Crystal & Case & Functional & Remark & Result \\
\hline
m-hafnium oxide & complex formed by a nitrogen interstitial and a tin-on-hafnium substitution, charge 0, spin 1/2, about C1 symmetry, nucleus: O with 1 N at 1.32 Å and 2 Hf at 2.15 to 2.48 Å, part of the defect, 1.32 Å from the atom with the most spin & PBEsol on HSE06 geometries & - & isotropic ¹⁷O hyperfine coupling a -17.2 MHz; axial ¹⁷O hyperfine coupling b (A∥ = a + 2b) -60.3 MHz; quadrupole coupling eQVzz/h of ¹⁷O -9.31 MHz; net spin on the atom (in its Voronoi cell) 0.351 electrons \\
nitrided SiO2 on 4H-SiC(11-20) & interstitial H (charge +1; 7.3 Å into the 4H-SiC from the interface; nearest its centre are H at 0.0 Å, C at 1.1 Å and Si at 1.9 Å) in a stack & PBEsol on HSE06 geometries & atoms' shifts narrowly missed their lab check; one small model of the interface & initial-state C 1s binding-energy shift caused by the defect (one atom 1.1 Å from the defect's centre) 1.53 eV; initial-state Si 2p binding-energy shift caused by the defect (one atom 1.9 Å from the defect's centre, the lower in value of 2 sorts there) 0.83 eV; initial-state Si 2p binding-energy shift caused by the defect (one atom 1.9 Å from the defect's centre, the higher in value of 2 sorts there) 0.91 eV; initial-state C 1s binding-energy shift caused by the defect (one atom 2.1 Å from the defect's centre) 0.60 eV; initial-state C 1s binding-energy shift caused by the defect (one atom 2.2 Å from the defect's centre) 0.57 eV; initial-state Si 2p binding-energy shift caused by the defect (one atom 2.2 Å from the defect's centre) 0.56 eV \\